Cu1 Mo4 (space group I4/m) / r²SCAN / DOS within ~0.2 eV of EF 0.808 states/eV per atom / Drude plasma energy ħω_p averaged over directions 4.907 eV / ħω_p,ab 4.588 eV / ħω_p,c 5.490 eV / (ρλ)_avg over directions 9.075 10⁻¹⁶ Ω m² / bulk resistivity × MFP, basal plane 10.20 10⁻¹⁶ Ω m²
Ta3 W2 Zr1 (space group P4/mmm), +3% uniaxial deformation along [001] / vdW-DF3-opt1 / DOS within ~0.2 eV of EF 0.967 states/eV per atom / E_strained − E_unstrained 9.525 meV atom⁻¹ / σ (uniaxial, tension positive) 5.719 GPa
Ba2 Ge1 Pd1 (space group R3m) / PBEsol / DOS within ~0.2 eV of EF 0.600 states/eV per atom / mean Fermi velocity ⟨vF⟩ 3.297 10⁵ m/s / G_VRH 5.87 GPa / modulus of elasticity (Hill average) 15.70 GPa / elastic stiffness c11 48.55 GPa / elastic stiffness c12 22.83 GPa
Ag1 Ir1 Ru2 (space group Pmmm) / rev-vdW-DF2 / DOS within ~0.2 eV of EF 1.173 states/eV per atom / mean Fermi velocity ⟨vF⟩ 3.431 10⁵ m/s